DFT results

Task: estimate the r2SCAN result for Ru impurity at the fcc Cu Σ9[1-10](111)/(-1-15) asymmetric tilt grain boundary (solute replacing Cu at 1.2 Å from the GB plane, coverage of 1 atom per 1.00 nm²) (remark: this method missed its lab check).
Answer: solute segregation energy, referenced to a substitutional site in bulk Cu (negative values favour segregation) -0.08 eV